Computed values

Pd₆FeTa in P4/mmm by DFT (r2SCAN) => formation energy -0.32 eV per atom